IrFe₅ (Amm2, No. 38) (strained +0.75% in shear between [100] and [001]) was studied in SOGGA11 (remark: doubtful: the cell isn't fully relaxed), where its magnetization M equals 0.0 μB per atom. Within hybrid DFT (HSE06), RhNiKCl₆ (P312, No. 149) is found to have a magnetization M of 0.2 μB per atom. MnCoNi14 (Amm2) was studied in hybrid DFT (HSE06), where its magnetization M equals 1.1 μB per atom. Within PBEsol+SOC, VTiAs (P-62m, No. 189) is found to have a magnetization M of 0.4 μB per atom.